Simulation summary

ZrNbN2 in #123, -1% uniaxial strain along [110] by r2SCAN meta-GGA => atomic volume 11.3 Å³ per atom
Mg5ZnO6 in Cmmm, at 12 GPa by DFT (PBEsol) => harmonic mean of the directional hole effective masses 0.794 m₀
SnGeSi2O8 in #65, at 5 GPa by DFT (PBEsol) => harmonic mean of the directional hole effective masses 1.303 m₀
MnFePtNi in #99 by r2SCAN meta-GGA => density of states within about 0.2 eV of the Fermi energy 0.580 states/eV per atom, mean carrier speed at the Fermi energy 4.608 10⁵ m/s, electron spin polarization in an energy window around EF -50.10 %, maximum local spin moment 3.837 μ_B